First-principles data

Calculations on SbAl3BAs5 [R3m, No. 160] with SCAN yield a density of states within about 0.2 eV of the Fermi level of 0.319 states/eV per atom. With WC, we obtain for orthorhombic NiGe [Pnma] a density of states within about 0.2 eV of the Fermi level of 0.328 states/eV per atom.